First-principles data

According to HSE06+D3, a two-dimensional crystal of W2MoS4Te2 in Cm, monoclinic (2-layer slab) (remark: doubtful) has an E_vac − E_CBM of 3.06 eV.